First-principles data

At the DFT (PBEsol) level, a (010)-oriented LiTaO$_{3}$ surface (Cmcm) (film thickness 7.5 Å) shows a surface energy of 3.15 J/m2.
At the DFT (PBEsol) level, Mg6TeSe5 (P31m) shows an electron band mass of 0.18 m0.
According to DFT (PBEsol), PbZr2SnO8 (Cmm2) has an enthalpy of formation of -2.38 eV/atom.
According to PBE+D3(BJ), the Sb$_{\mathrm{Se}}$ defect in a sheet of GeSe (-1% in-plane biaxial strain, 1 in 16 substituted) has a calculated largest eigenvalue gap in the neighborhood of the Fermi level of 1.250 eV and a calculated energy gap between occupied and unoccupied states of 0.493 eV.